{"formula": "NaCl-type thorium monoarsenide", "case": "(110) face, terminated by a half layer of ThAs, with ThAs beneath", "xc": "r²SCAN+rVV10", "surface energy per unit area [J m⁻²]": 1.53}
{"formula": "rock-salt lanthanum mononitride", "sg": "Fm3̄m, No. 225", "case": "(311) face, terminated by a half layer of La, with N beneath", "xc": "r²SCAN", "surface energy per unit area [J m⁻²]": 0.90}
{"formula": "Ta4WMn", "sg": "P4/mmm", "case": "(001) surface, ending in half a plane of Mn over Ta", "xc": "r²SCAN", "surface energy per unit area [J m⁻²]": 3.27}
{"formula": "BaGe2O5", "sg": "Cmce", "case": "(133) surface, ending in 2 O (out of Ba2O10) over Ba2O8 (out of Ba2O10) and 4 Ge", "xc": "r²SCAN", "surface energy per unit area [J m⁻²]": 0.92}
{"formula": "BiScRuO₆", "sg": "P3̄1c, No. 163", "case": "(101̄2) face, terminated by 2 O, with O beneath", "xc": "r²SCAN", "surface energy per unit area [J m⁻²]": 0.63}
{"formula": "SrGe₂B₂O₈", "sg": "Pnma, No. 62", "case": "(101) face, terminated by 2 O, with Sr beneath", "xc": "r²SCAN", "surface energy per unit area [J m⁻²]": 0.87}
{"formula": "DyMn6Sn6", "sg": "P6/mmm", "case": "(10-11) surface, ending in 2 Sn over 3 Mn", "xc": "r²SCAN", "surface energy per unit area [J m⁻²]": 0.93}
{"formula": "Ba3Au4In4", "sg": "Immm", "case": "(001) surface, ending in Au over 2 In", "xc": "r²SCAN", "surface energy per unit area [J m⁻²]": 0.67}
{"formula": "LaYPd₂As₂", "sg": "P3̄m1, No. 164", "case": "(101̄2) face, As-terminated, with Pd beneath", "xc": "r²SCAN", "surface energy per unit area [J m⁻²]": 1.04}
{"formula": "HoOs₂Si₂", "sg": "I4/mmm, No. 139", "case": "(001) face, terminated by a half layer of Ho, with Si beneath", "xc": "r²SCAN", "surface energy per unit area [J m⁻²]": 1.72}
{"formula": "MnRhSi", "sg": "Pnma", "case": "(100) surface, ending in Mn over Rh", "xc": "r²SCAN", "surface energy per unit area [J m⁻²]": 1.81}
{"formula": "Cs₃SbO₃", "sg": "P2₁3, No. 198", "case": "(110) face, O-terminated, with CsO₂ beneath", "xc": "r²SCAN+rVV10", "surface energy per unit area [J m⁻²]": 0.34}
{"formula": "beta-tellurium(IV) oxide", "sg": "Pbca, No. 61", "case": "(010) face, O-terminated, with Te, O and O beneath", "xc": "r²SCAN+rVV10", "surface energy per unit area [J m⁻²]": 0.39}
{"formula": "MgInAlF6", "sg": "P312", "case": "(2-1-14) surface, ending in MgInAlF6 over MgInAlF6", "xc": "r²SCAN", "surface energy per unit area [J m⁻²]": 0.31}
{"formula": "Hf₅Te₄", "sg": "I4/m, No. 87", "case": "(310) face, terminated by Te (out of HfTe), with Hf, Te, Hf (out of HfTe) and Hf beneath", "xc": "r²SCAN", "surface energy per unit area [J m⁻²]": 0.75}
{"formula": "Ba₃SnO", "sg": "Imma, No. 74", "case": "(011) face, terminated by a half layer of O, with Ba beneath", "xc": "r²SCAN+rVV10", "surface energy per unit area [J m⁻²]": 0.82}